DFT results

| crystal | symmetry | method | modulus of rigidity [GPa] | elastic modulus [GPa] |
|---|---|---|---|---|
| Al2 Bi1 Se4 | P4/nnc, tetragonal | r2SCAN+rVV10 | 21 | 50 |
| Al1 Ga1 Ge2 Pt4 | Pm, monoclinic | DFT (r2SCAN) | 59 | 157 |
| Mn2 Si1 | C2/m, monoclinic | DFT (r2SCAN) | 82 | 204 |
| P2 Ru2 Th1 | Pnma, orthorhombic | r2SCAN+rVV10 | 120 | 302 |
| C8 Hf5 U3 | C2/m, monoclinic | DFT (PBEsol) | 111 | 285 |
| Ba8 O6 Sn1 | Amm2, orthorhombic | DFT (r2SCAN) | 20 | 53 |
| Hf2 N7 Sc6 | P3m1, trigonal | DFT (r2SCAN) | 134 | 327 |
| Ca1 In1 N21 O1 P12 | P2_1/m, monoclinic | r2SCAN+rVV10 | 107 | 265 |
| Ni1 O2 Rb1 | I-42d, tetragonal | r2SCAN+U | 26 | 69 |
| ZrNbSi | Pnma | DFT (r2SCAN) | 93 | 233 |
| Ag6 Ba12 Na1 | Im-3, cubic | DFT (r2SCAN) | 6 | 15 |
| Mo2 N3 Ti2 | Cmmm, orthorhombic | DFT (PBEsol) | 152 | 391 |